Calculated properties

interstitial C near the interfaces of SiO2 on 4H-SiC(0001) and (000-1), d = 4.2 Å on the 4H-SiC side of interface 1 with SiO2, Si face (0001), bonding 1C+2Si (q = +2), 1C+3Si (q = -2)
functional: HSE06
remark: one site in one model; one charge is only metastable; its depth differs with its charge; this method missed its lab check
ε(-1/-2) − E_VBM, 4H-SiC: 3.18 eV
thermodynamic charge-transition level ε(-1/-2) below the conduction-band minimum of 4H-SiC: -0.05 eV
-1/-2 CTL referenced to the VBM of amorphous SiO2: 5.30 eV
conduction band minimum of amorphous SiO2 minus the (-1/-2) charge transition level: 2.17 eV